First-principles data

TASK predicts that the near-interfacial N-on-O defect (H added) in Al2O3 (amorphous) on In2O3(001) (bixbyite) (7.2 Å into the bixbyite In2O3 from interface 1) (remark: one site in one model; the passivant doesn't stay bonded at the defect; an unsure charge correction; the same calculation in HSE06 missed its lab check) has a position of the +4/0 defect level above the bixbyite In2O3 valence band maximum of 0.47 eV.